## Co$_2$GeLa$_2$Si (P4mm)
r2SCAN+rVV10 results
V/N: 20.0 Å^3/atom

## barium metavanadate (Pbam)
HISS results
V/N: 13.0 Å^3/atom